* (111)-oriented Ba₂InLaSe₄ surface (space group P2/m, No. 10), outermost layer Se, subsurface Ba₂LaInSe₂: r2SCAN+rVV10 outward relaxation of surface Se atoms relative to the slab center -0.24 Å
* Ruddlesden–Popper La4Co3O10 (space group P21/c), (010) surface, ending in half a plane of O over O, pattern: 2 of 2 that end so: r2SCAN outward relaxation of surface O atoms relative to the slab center -0.28 Å
* (101)-oriented Ag₂BaSn₂ surface (space group I4/mmm, No. 139), outermost layer a half layer of Ba, subsurface Ag: r2SCAN outward relaxation of surface Ba atoms relative to the slab center -0.28 Å
* Cu5As2 (space group Ibam), (110) surface, ending in half a plane of Cu over As and Cu: r2SCAN outward relaxation of surface Cu atoms relative to the slab center -1.37 Å